Compound	Case	Functional	Remark	Emission width at 0 K (hole capture at charge -1) [eV]
monoclinic hafnium oxide	(Nb_Hf + H_i) complex, N↑ − N↓ equivalent to 0 μB at q = 0 and 1 μB at q = -1	HISS	the host also self-traps holes; such values missed their lab check	0.55